Calculated properties

[DD-PBE0 on HSE06 geometries] wurtzite GaN [P63mc], Cu on Ga's site, charge -1, spin 1/2, about Cs symmetry, nucleus: Ga with 4 N at 1.92 to 1.97 Å, 3.14 Å from the atom with the most spin, mean of 2 alike (remark: the isotropic part lacks core polarization): A_iso(⁶⁹Ga) = -22.7 MHz, axial hyperfine coupling constant b of ⁶⁹Ga (with A∥ = a + 2b) = 0.70 MHz